(100)-oriented tetragonal SrScIn surface (P4/nmm), 9.8 Å slab; rMS-RPBEl (remark: doubtful: the gap is so narrow that the bands may be crossed or inverted); theoretical minimum direct energy gap 0.145 eV
SrZnAsF, (100) film, about 8 Å thick, with Bi for the outermost As; HSEsol; theoretical minimum direct energy gap 0.682 eV
orthorhombic MoSSe (Pmma), isolated sheet, 2-layer; HSEsol; theoretical minimum direct energy gap 1.998 eV
fluorite-type radium fluoride; TASK; theoretical minimum direct energy gap 9.470 eV
trigonal PbVAsO6 (P312); HSE06 hybrid DFT; theoretical minimum direct energy gap 1.617 eV; reciprocal of the direction-averaged inverse hole effective mass 0.594 m_e
CdO (Pm-3n); HSE06 hybrid DFT; theoretical minimum direct energy gap 1.551 eV; vs lab value: CdO (Fm-3m): smallest direct gap = 2.26 eV (polycrystal, optical, degenerate n-type, annealed at 900 C, Burstein-shifted, photocurrent spectroscopy)
(110)-oriented half-Heusler NaCdAs surface, 4.6 Å slab; DFT (PBEsol); theoretical minimum direct energy gap 0.604 eV
(110)-oriented orthorhombic RbNbS3 surface (Cmc21), 12.2 Å slab; HSE06 hybrid DFT; theoretical minimum direct energy gap 0.968 eV
tetragonal FrLiMgTe2 (I-4m2); BEEF-vdW; theoretical minimum direct energy gap 2.415 eV
monoclinic ScSeS (C2/m); TM; theoretical minimum direct energy gap 0.987 eV
monoclinic Na5GaGe2 (P21/m); HISS; theoretical minimum direct energy gap 1.135 eV
(010)-oriented orthorhombic In4AlAsSb4 surface (Imm2), 9.0 Å slab; r2SCAN meta-GGA; theoretical minimum direct energy gap 0.917 eV
tetragonal Li2PtF6 (lithium hexafluoroplatinate(IV)) (P42/mnm), (100) facet, 9.3 Å slab; DFT (PBEsol) (remark: doubtful: the gap is so narrow that the bands may be crossed or inverted); theoretical minimum direct energy gap 0.056 eV
(100)-oriented monoclinic ordered GaAs0.5Sb0.5 surface (P21), 3.8 Å slab; BEEF-vdW; theoretical minimum direct energy gap 0.930 eV; vs lab value: bulk GaAs0.5Sb0.5 (alloy, F-43m): band gap = 0.81 eV
RbCaCl3 (R3c); PBEsol+D3; theoretical minimum direct energy gap 5.199 eV
(11-20)-oriented rhombohedral KIBr2 surface (R-3m), 7.9 Å slab; HSE06 hybrid DFT; theoretical minimum direct energy gap 2.947 eV
B4CO4, thin (110)-oriented layer, ≈12-Å-thick layer with the outermost O substituted by S, indices in the ordered crystal's lattice basis; HISS; theoretical minimum direct energy gap 4.234 eV
(100)-oriented tetragonal K2NaTiOF5 surface (I4mm), 11.7 Å slab; DFT (PBEsol); theoretical minimum direct energy gap 3.946 eV
monoclinic Sr2In2O5 (C2/m); HSE06 hybrid DFT; theoretical minimum direct energy gap 3.489 eV
monoclinic In2HfSe3 (P21/m), isolated sheet, 2-layer; HSE06 hybrid DFT; theoretical minimum direct energy gap 0.866 eV
monoclinic Cu2CdGeSSe3 (Cm); r2SCAN meta-GGA; theoretical minimum direct energy gap 0.301 eV
SnGe (P21), (001) surface, 15.1 Å film, hydrogen-capped; HSE06 hybrid DFT; theoretical minimum direct energy gap 1.197 eV; surface formation energy with respect to the bulk and H2 molecules 0.654 J/m²
monoclinic Hf2ZrSnS8 (C2/m), isolated sheet, 3-layer; HSE12; theoretical minimum direct energy gap 2.374 eV; reciprocal of the direction-averaged inverse hole effective mass 2.179 m_e
orthorhombic MgPb2SSe2 (Imm2); DFT-LDA; theoretical minimum direct energy gap 1.070 eV